Compound  Symmetry  System  Method  Remark  Result
Ta2RuCo5  Cmmm  -  DFT-r2SCAN  -  formation energy from the elements -0.08 eV atom⁻¹
Na6FeS4  P63mc  point defect Sb(Fe), 1 of 4 replaced  DFT-PBEsol  -  lattice parameter along the a axis 8.997 Å; cell length c 6.813 Å; ⟨d_NN⟩ (dopant site, 4-fold coordination) 2.576 Å; change in cell volume per atom 3.067 %
PdSiGe2P2  P1  -  r2SCAN+D3(BJ)-ATM  -  mean atomic volume 18.0 Å³/atom
anti-ThCr2Si2-type La2BiO2  -  point defect Se(O), 1 of 10 replaced  HSEsol  -  DOS within ~0.4 eV of E_F 0.153 states/eV per atom
Sr2MgV2O8  R-3m  -  MGGAC  doubtful  m_h* (harmonic average over directions) 1.928 mₑ
L12 MnNi3  -  point defect Sn(Mn), doped with 12.5% tin  DFT-PBEsol  -  DOS within ~0.4 eV of E_F 1.096 states/eV per atom; spin polarization near E_F 12.87 %; total spin moment m_s of the cell 33.26 μ_B; maximum atom-resolved spin moment 3.186 μ_B
Ba3La4O9  R3  -  DFT-PBEsol  -  mean atomic volume 19.2 Å³/atom
AlP(001) slab  P42/mnm  slab thickness = 7.8 Å  rSCAN  -  conduction band minimum below the vacuum level 3.69 eV
BaCuZn2  R-3m  neutral point defect C(i), pure-element reservoirs, 32-atom supercell  DFT-PBEsol  -  formation energy 2.04 eV
VO2(010) slab  P-1  slab thickness = 10.0 Å  DFT-PBEsol  -  DOS within ~0.2 eV of E_F 0.403 states/eV per atom; spin polarization near E_F 92.01 %; maximum atom-resolved spin moment 1.292 μ_B
La3HfSb5  P63/mcm  neutral point defect V(La), pure-element reservoirs, 36-atom supercell  DFT-HSE06  doubtful: it includes the strain energy of another functional's geometry  formation energy 4.65 eV
Hf2ZrNbS8  P3m1  -  vdW-DF2  -  DOS within ~0.4 eV of E_F 0.234 states/eV per atom
La2YMn4Sn4  Immm  -  DFT-PBEsol  not the ground state  mean atomic volume 22.1 Å³/atom
RuN2  Pnnm  -  DFT (LDA)  -  DOS within ~0.4 eV of E_F 0.550 states/eV per atom
ScNbO4(110) slab  C2/c  slab thickness = 9.0 Å  DFT-PBEsol  -  ionization energy 6.06 eV
RuW3Ni2Cu2Al8  Fmmm  -  HISS+SOC  doubtful: it includes the strain energy of another functional's geometry  excess enthalpy over a mechanical mixture of Pmmm Ru2NiCuAl4 and Pmmm W2NiCuAl4 74.22 meV atom⁻¹
Tl3Al3Se4Te2  Cm  -  r2SCAN+D3(BJ)  -  mean atomic volume 30.0 Å³/atom
Ni2SnSb  Pbcm  (010) surface, 10.2 Å film  r2SCAN+rVV10  -  calculated energy band gap 0.00 eV
Ba3Sr3SnPb2Ge3  C2  -  DFT-PBEsol  -  mean atomic volume 33.6 Å³/atom
TiNbZnSn  Pmmm  point defect Sb(Sn), 1 of 8 replaced  r2SCAN+SOC  -  DOS within ~0.4 eV of E_F 0.476 states/eV per atom
YSc2CuAl3Ge2(010) slab  Amm2  slab thickness = 11.8 Å  DFT-r2SCAN  -  workfunction 3.45 eV
In3AlAs2Sb2  Amm2  point defect Hg(In) (site 2 of 2), 1 of 12 replaced  DFT-r2SCAN  -  substitution energy E_sub 1.19 eV
AuInSb  P3m1  -  DFT-r2SCAN  -  DOS within ~0.4 eV of E_F 0.492 states/eV per atom
MgZnGeSi2O8  Cm  -  DFT-r2SCAN  -  electron effective mass 0.40 mₑ